First-principles data

crystal; symmetry; theory; volume [A^3/atom]
GeS₂O₆; No. 14; SevenNet-l3i5 (machine-learned potential); 14.2
B2 CoAl; Pm-3m; PET-OMat-S (machine-learned potential); 11.6